{"compound": "KLi2As", "space_group": "#166", "method": "HISS", "calculated E_g^dir [eV]": 1.340}
{"compound": "Li2ZnSiS4", "space_group": "#82", "system": "(100) face, 13.8 Å thin film", "method": "HISS", "calculated E_g^dir [eV]": 4.634}
{"compound": "Pb3Sn3S2Se4", "space_group": "#164", "system": "(10-10) face, 10.9 Å thin film", "method": "HISS", "calculated E_g^dir [eV]": 0.963}
{"compound": "Na2Tl3Br5", "space_group": "#12", "method": "GAM", "calculated E_g^dir [eV]": 2.868}